Calculations on Ga substituting for Al in Ti8Al2C3N3 (P-3m1) (25% Ga) with DFT-HSE06 yield an average DOS within approximately ±0.4 eV of the Fermi level of 0.249 states/eV per atom.